Simulation summary

- fcc Fe [Fm-3m, no. 225]: DFT-PBEsol (remark: not the ground state) total magnetic moment per atom 0.42 Bohr magnetons per atom [measured: Fe (fcc, Fm-3m): saturation moment per atom 2.5 μB (film, metastable fcc, epitaxial, high-spin, lattice constant 3.65 A)]
- CrSe2 [P-3m1]: DFT (LDA) total magnetic moment per atom 0.73 Bohr magnetons per atom
- Ti6Co16SiAs6 [Fm-3m, no. 225]: DFT-PBE total magnetic moment per atom 0.00 Bohr magnetons per atom
- Li2FeAlO4 [Pc, no. 7]: PBE+U total magnetic moment per atom 0.62 Bohr magnetons per atom
- RuRhCo2 [C2/m, no. 12], +1% isotropic strain within the (100) plane: DFT-PBE total magnetic moment per atom 0.79 Bohr magnetons per atom
- La2FeScO6 [P4/mmm, no. 123]: DFT-HSE06 total magnetic moment per atom 0.30 Bohr magnetons per atom
- Na2LiCoF6 [P21/c]: DFT-r2SCAN total magnetic moment per atom 0.00 Bohr magnetons per atom
- Hg2Zn2V2O9 [P-3c1]: PBE+U total magnetic moment per atom 0.00 Bohr magnetons per atom
- Mn2FeSi12 [P-1, no. 2]: DFT-PBE total magnetic moment per atom 0.12 Bohr magnetons per atom
- Mn3Co2Ni [Cmmm]: DFT-PBE total magnetic moment per atom 2.13 Bohr magnetons per atom
- Ruddlesden–Popper Sr4V3O10, -0.5% isotropic strain within the (001) plane: DFT-PBE total magnetic moment per atom 0.04 Bohr magnetons per atom
- Ni3Au4 [Cm, no. 8], AFM stacking of FM (010) layers: DFT-PBEsol total magnetic moment per atom 0.00 Bohr magnetons per atom
- LiNbO3-type InFeO3 [R3c], +1% biaxial strain in the (11-20) plane: DFT-PBEsol (remark: not the ground state) total magnetic moment per atom 0.62 Bohr magnetons per atom
- zircon-type CeVO4: DFT-r2SCAN total magnetic moment per atom 0.17 Bohr magnetons per atom
- ordered CrSe0.5Te0.5 [Amm2, no. 38], -1.5% isotropic strain within the (100) plane: DFT (LDA) total magnetic moment per atom 0.00 Bohr magnetons per atom
- YRu2VO7 [C2/c]: PBE+U total magnetic moment per atom 0.00 Bohr magnetons per atom